Simulation summary

(0001)-oriented ZrMn2Ir3 surface in P-3m1 / r²SCAN / work function 4.0 eV
ordered BaSn0.5Ge0.5O3 in R-3m / r²SCAN / formation energy -2.4 eV per atom